B-doped silica glass with B/Si = 4/15 (simulated as Si30B8O72), reaction B-O + HCl → B-Cl + H-O of one molecule with one B-O bond, single site chosen for a low-energy product: bond length 1.37 Å, B under attack with 3 O neighbors, departing O with 2 B neighbors and a bond angle of 130° by rev-vdW-DF2 on r²SCAN+rVV10 geometries (remark: barely checked against measurements; the glass is a bond-switching model; probably about 0.2 eV too low, to judge by coupled cluster on molecules) => ETS (vs. free gas + empty glass) 0.53 eV, ΔE‡ relative to the molecule's lowest minimum beside the bond 0.97 eV
rhombohedral GeTe (germanium telluride) (R3m, rhombohedral), polar rhombohedral, pulled along [10-1-1], all other stress components relaxed to zero by PBEsol => tensile Cauchy stress σ at a strain of 15% 3.34 GPa
H/Si(100)-(2×1) at 1 ML coverage (one H on each dimerized Si), band of the Si-H stretch of SiH bonded to three Si (the 3rd highest in wavenumber of 3 such; one mode per cell) at the reacting site after the step Si-H* + Ir(acac)3 → Si-Ir(acac)2* + Hacac, slab model with a cell area of 1.2 nm² by r²SCAN+rVV10 (remark: the product may have lower forms) => average length of the bonds undergoing the stretching vibration 1.497 Å, Cartesian force constant of the bonded pair projected onto the bond axis 15.6 eV/Å²
cubic SiC (silicon carbide) (F-43m, cubic), stretched along [100] with all other stress components relaxed to a constant 4 GPa hydrostatic pressure, stress and strain in excess of their hydrostatic values by RPBE (remark: not checked against measurements) => theoretical tensile strength, taken at the first true-stress peak 92.5 GPa, nominal tensile strain at the stress maximum 32.5 %
hydroxylated bixbyite Y2O3(111), with 3.1 bridging OH per nm², surface O atom (bonded to H and 2 Y; donating an H bond to O; 0.1 Å above the adsorbate-free surface's top heavy atom) beside reacted acetylacetone (enol) (split into C5H7O2 (on Y) and H (on O)), coverage 0.52 per nm² by PBEsol ΔSCF on r²SCAN+rVV10 geometries (remark: its lab check passed, but had no case like this; other products may be lower) => EB(O 1s) (adsorbate-free surface E_vac = 0, calibrated to one experimental line) 534.51 eV, O 1s binding energy shift relative to the substrate peak 1.37 eV
subsurface Cl interstitial in TiN(100), Cl areal density 1.4 nm⁻², energetically preferred site between 2.15 and 4.3 Å deep by rev-vdW-DF2 => Cl z-coordinate relative to the top atoms of the clean slab (positive towards vacuum) -2.99 Å, d_min(Cl–Ti) 2.19 Å, d_min(Cl–N) 2.27 Å, Bader charge of the chlorine atom -0.59 e
(001)Si/Si2N2O structure, O atom (bonded to 2 Si at 1.59 to 1.60 Å with an angle of 120°; 3.8 Å from the defect's centre; 4.0 Å into the amorphous Si2N2O from the interface) at an N vacancy (charge +1; 0.7 Å into the amorphous Si2N2O from the interface) in a stack by r²SCAN ΔSCF on HSE06 geometries (remark: atoms' shifts narrowly missed their lab check; one small model of the interface; atoms move off their sites) => EB(O 1s, with defect) − EB(O 1s, same atom without defect) 0.41 eV
GaN (gallium nitride), Fe–In defect pair (Fe_Ga–In_Ga), spin magnetic moments of 5 and 4 μB in charge states 0 and -1, respectively, metastable in charge state -1 by HISS + one-dimensional multiphonon theory with HSE06 coupling (remark: such values missed their lab check badly, and real capture can be far faster) => direct MPE electron capture cross section at room temperature (initial charge 0) 1.2e-18 cm²
amorphous SiOCN network in which 11% of the atoms are hydrogen (simulation cell Si40O40N18C10H14), reaction Si-C + CH3OH → Si-OCH3 + H-C of one molecule with one Si-C bond, for one 1.86 Å bond taken as typical, with C (coordinated to 2 H and 2 Si, at 109°, 110° and 112° to the bond) displaced from the attacked Si (coordinated to 2 O, 1 N and 1 C) by PBE0-D3(BJ) on r²SCAN+rVV10 geometries (remark: barely checked against measurements; the glass is a bond-switching model; probably about 0.2 eV too low, to judge by coupled cluster on molecules) => ETS (vs. free gas + empty glass) 2.36 eV, ΔE‡ relative to the molecule's lowest minimum beside the bond 3.15 eV
added Co atom in a-MgAl2O4, 0 charge state, average over supercells by r2SCAN (remark: a learned potential made the glass) => Bader charge on the cobalt (Co) atom before migration 0.12 e, M_tot (initial state of migration) 2 μ_B, shortest interatomic distance to Co in the initial state of migration 2.01 Å, E_strain of the glass (initial state of migration) 1.18 eV
hydroxylated α-cristobalite SiO2(101) (single silanols, 4.9 OH/nm²), reaction Mg-O-H* + InMe3 → Mg-O-InMe2* + CH4 (next cycle's ligand exchange; following O-H* + MgCp2 → O-Mg(C5H5)* + CpH and then O-Mg(C5H5)* + H2O → O-Mg(OH)* + CpH; the grafted Mg is bonded to two O and one OH of the surface), computational cell spanning 1.63 nm^2 by HSE06-D3(BJ)//r²SCAN+rVV10 (remark: not checked against measurements; the reference surface relaxed to a lower form; the starting fragment isn't quite the equation's) => E_ads before reaction (negative = bound) -1.17 eV, net energy change from isolated reactants to isolated products -2.20 eV, reaction energy ΔEr before product desorption, referenced to the separated reactants -2.29 eV, ΔE_des (gaseous product) 0.10 eV
amorphous In2O3, H atom (of a hydroxyl; nearest O at 0.977 and 2.32 Å; its O has In at 2.32 Å (which has 6 O), In at 2.32 Å (5 O), In at 2.38 Å (5 O)) at an O vacancy holding two H (charge +2; as one H on metal and a hydroxyl; the missing O was bonded to 4 In; nearest metals In at 2.1 Å, In at 2.1 Å, In at 2.4 Å, In at 2.6 Å and In at 3.5 Å) by r2SCAN (remark: such values missed their lab check, which had only other elements; a learned potential made the glass) => ²H quadrupolar coupling constant (C_Q) 0.268 MHz, quadrupolar asymmetry parameter ηQ 0.04
AlN (aluminum nitride), Zr–N defect pair (Zr_Al–N_i), charge +1, spin 1/2, about C1 symmetry, nucleus: Zr with 6 N at 2.03 to 2.66 Å, part of the defect, 2.06 Å from the atom with the most spin by DD-PBE0 on HSE06 geometries (remark: the isotropic part lacks core polarization) => axial hyperfine parameter b of ⁹¹Zr (defined by A∥ = a + 2b) -2.43 MHz
cubic NiSi2 (nickel disilicide) (Fm-3m, cubic), Li_i diffusion by optB86b-vdW on r²SCAN geometries (remark: not checked against measurements) => migration barrier in all three dimensions 2.26 eV, solution energy at the highest saddle point, relative to bulk Li 2.72 eV
H atom in an interstitial position near the boundary between orthorhombic Hf0.5Zr0.5O2(100) and amorphous SiO2, 2.3 Å into the orthorhombic Hf0.5Zr0.5O2 from interface 1, bonded to 1 O at charge +1, bonded to 1 Si at charge -1, Fermi level at the VBM of orthorhombic Hf0.5Zr0.5O2, against H2 molecules by r2SCAN (remark: one site in one model; its depth differs with its charge; not checked against measurements) => defect formation energy E_f for q = +1 -1.87 eV, defect formation energy E_f for q = -1 3.42 eV
HfZrO4 (Pc), Al on Zr's site next to F on O's site, polar orthorhombic phase, Hf and Zr in alternate (001) planes, charge +1, spin 1/2, on the O site with 2 Hf and 1 Zr at a mean 2.11 Å, about C1 symmetry, nucleus: Al with 5 O at 1.87 to 1.97 Å, part of the defect, 1.89 Å from the atom with the most spin by DD-PBE0 on HSE06 geometries (remark: a lower, rearranged state exists) => aluminum-27 nuclear quadrupole coupling eQV_zz/h 10.7 MHz, spin density integrated over the atom's Voronoi cell -0.011 electrons
HfO2 (hafnium oxide), Hf recoil, monoclinic baddeleyite, a < b < c, β = 99°, 7-fold coordinated by O, 192-atom cell at 0 K, recoil about 3° off [-100] and 46° from the nearest bond direction, path passing 0.9 Å from the O atom 3.4 Å ahead by r²SCAN molecular dynamics (remark: this method missed its lab check in oxides; from the kinematics of one head-on collision with a free atom) => threshold Xe ion energy for any lasting displacement damage 45.9 eV, electron beam energy threshold for any lasting displacement damage 1490 keV
interstitial H close to the interface of HfO2 on the In-terminated (001) surface of InAs, 1.8 Å into the InAs from interface 1, the upper cation-terminated (001) face of InAs against HfO2, bonded to 1 O at charge +1, bonded to 1 In at charge -1 by HSE06 (remark: one site in one model) => total spin magnetic moment (q = 0) 1 μ_B, nearest-neighbor distance of the H atom, to As, charge state 0 1.510 Å, intrinsic atomic orbital (IAO) partial charge of H in charge state 0 0.03 e, largest Hirshfeld atomic magnetic moment, on In, in charge state 0 0.33 μ_B
gas-phase dissociative ionization e⁻ + ScCp2Br → ScCp2⁺ + Br + 2 e⁻ by PBE0-D3(BJ)//ωB97X-D3(BJ) (remark: not checked against measurements) => 0 K thermochemical limit for the reaction 9.49 eV
rutile GeO2 (P42/mnm), Au on Ge's site, charge -1, spin 1, about D2h symmetry, nucleus: Ge with 6 O at 1.81 to 1.92 Å, 3.47 Å from the atom with the most spin, mean of 4 alike by DD-PBE0 on HSE06 geometries (remark: the isotropic part lacks core polarization) => isotropic ⁷³Ge hyperfine constant -3.20 MHz, ⁷³Ge axial hyperfine parameter b (defined by A∥ = a + 2b) -0.20 MHz
ZnSe (zinc selenide), In–vacancy defect pair (In_Zn–Va_Se), charge-state-specific ground-state geometry by HSE06 (remark: the pair may not be bound; not checked against measurements) => E_f(strained) − E_f(unstrained) for q = +3 at EF = E_VBM, hydrostatic ΔV/V0 = -1.5% 240 meV, E_f(strained) − E_f(unstrained) for q = +3 at EF = E_VBM, hydrostatic ΔV/V0 = +1.5% -239 meV, ΔEf at -2% biaxial strain in the (001) plane, lowest-energy defect orientation, q = +3, EF = E_VBM 421 meV, ΔEf at +2% biaxial strain in the (001) plane, lowest-energy defect orientation, q = +3, EF = E_VBM -3 meV, strain-induced shift in formation energy for the lowest-energy defect orientation, uniaxial stress along [110], -1% strain, q = +3, EF = E_VBM 198 meV, strain-induced shift in formation energy for the lowest-energy defect orientation, uniaxial stress along [110], +1% strain, q = +3, EF = E_VBM 4 meV
tetragonal NbAl3 (niobium trialuminide) (I4/mmm, tetragonal), Mn solute, element-rich limits at μi = μi(pure element) or where a vacancy formation energy reaches zero, other compounds neglected by optB86b-vdW on r²SCAN geometries (remark: the same calculation in r2SCAN missed its lab check) => Nb-rich equilibrium activation enthalpy of diffusion via V_Al, with its most stable site as the zero of energy 2.87 eV, activation energy for Al-vacancy-mediated diffusion at equilibrium under Al-rich conditions, referenced to the most stable site 4.96 eV
single water molecule incorporated molecularly or as two hydroxyl groups in amorphous indium gallium zinc oxide (In:Ga:Zn = 1:1:4), averaged over void-adjacent sites, EF at the CBM, relative to H₂O(g) by HSE06 (relaxed in HSE06) (remark: a learned potential made the glass; not checked against measurements, and a related check on crystals missed; without dispersion) => E^f(q = 0) for the non-dissociated molecule -0.40 eV
ZnO (zinc oxide), Cu incorporated on the Zn sublattice, total magnetization (μB): 2 for q = +1, 1 for q = 0 by HSE06 (remark: the carrier changes its orbital on the way; from an extrapolated curve; such barriers missed their lab check, and real ones can be far lower) => classical activation energy for electron capture at charge +1, from the CC diagram 0.93 eV, Marcus barrier height for electron trapping at the defect with charge +1 1.12 eV, activation barrier for capture of a hole at charge 0, Marcus model 0.08 eV
ZnF2(110) slab, reaction Zn* + 2 F* + 2 PEt3(g) → Zn vacancy + ZnF2(PEt3)2(g) at a top Zn atom (originally bonded to 5 F), in-plane supercell area: 1.65 nm2 by r²SCAN+rVV10 (remark: not checked against measurements) => energy of the overall reaction per atom removed 1.63 eV
intermediate of the gas-phase addition Ta((CH3)3CN)(N(CH3)2)3 + SiH2Cl2 → Ta(SiH2ClNC(CH3)3)(N(CH3)2)3Cl, spin singlet, original and newly formed bonds coexisting by ωB97M-V//ωB97X-D3(BJ) (remark: not checked against measurements) => H − H(separated reactants) at 298 K -11.6 kJ mol⁻¹
β-silicon nitride (P6_3/m, hexagonal), C–Si defect pair (C_N–Si_N), charge +1, spin 1/2, on the N site with 3 Si at a mean 1.73 Å and the N site with 3 Si at a mean 1.73 Å, about C1 symmetry, nucleus: Si with 3 N at 1.73 to 1.76 Å and 1 C at 1.86 Å, 2.88 Å from the atom with the most spin by PBEsol on HSE06 geometries (remark: this charge is never the stable one) => spin density integrated over the atom's Voronoi cell 0.010 electrons
SiH2I2* → SiHI2* + H* on Ni-precovered Ni/Si-terminated NiSi(111) (7.8 Ni/nm²), periodic surface cell of 1.16 square nanometres by harmonic transition-state theory on rev-vdW-DF2 (remark: this method missed its lab check on clean surfaces' barriers; the path may rise further; only an estimate, as no saddle converged; further bonds break past the saddle) => log10 of the probability of reaction per surface impingement from the gas at 300 °C 0.0
alpha-alumina, F–N defect pair (F_O–N_O), charge +1, spin 1/2, about C1 symmetry, nucleus: N with 4 Al at 1.88 to 2.10 Å, part of the defect and with the most spin by r²SCAN on HSE06 geometries (remark: in a test radical the isotropic part was over 25% off the all-electron value) => isotropic part of the nitrogen-14 hyperfine tensor 44.4 MHz, axial part b of the ¹⁴N hyperfine interaction (A∥ = a_iso + 2b) 38.3 MHz
bare W(110) surface, one impact of a neutral 25 eV Ne atom, θi = 0° from the normal, aim point 0.1 Å off the topmost W, impact parameter b = 0.10 Å (top W) and 1.48 Å (W, 2.1 Å deep), T_slab = 0 K, depth = 0 at the topmost host atom, positive downward by r²SCAN molecular dynamics (remark: one trajectory, not a mean) => substrate kinetic energy Ek at 0.8 fs 0.00 eV, substrate kinetic energy Ek at 5 fs 0.00 eV, substrate kinetic energy Ek at 9.3 fs 0.00 eV, substrate kinetic energy Ek at 13.5 fs 0.00 eV, substrate kinetic energy Ek at 19.1 fs 2.33 eV, substrate kinetic energy Ek at 21.7 fs 6.04 eV
amorphous oxide of Ga and Zn in the atomic ratio 1:1, Ga atom (with a share of the trapped electrons; neighbours O at 1.86, 1.90 and 1.95 Å; nearest metal Zn at 2.40 Å; 4.0 Å from the defect) at interstitial H (charge -1; as a hydroxyl; nearest metals Zn at 2.4 Å, Ga at 2.4 Å, Zn at 2.4 Å, Zn at 2.6 Å and Ga at 3.2 Å) by HSE06 ΔSCF on r²SCAN geometries (remark: not checked against measurements; a learned potential made the glass; metals trap two of the electrons; includes a lasting rearrangement of the glass; without the cell's charged background, about 0.2 eV higher per unit of positive charge) => XPS chemical shift ΔEb of the Ga 2p level relative to its mean in the defect-free film -0.72 eV
amorphous oxide of Ga and Zn in the atomic ratio 2:1, O atom (bonded to 3 Ga; 2.74 Å from the defect) at an O vacancy holding one H (charge +1; as H on metal; the missing O was bonded to 3 Ga; nearest metals Ga at 1.8 Å, Ga at 1.9 Å, Ga at 2.8 Å, Ga at 3.5 Å and Ga at 3.7 Å) by HSE06 on r²SCAN geometries (remark: such values missed their lab check; a learned potential made the glass; includes a lasting rearrangement of the glass) => NQCC C_Q for ¹⁷O 6.64 MHz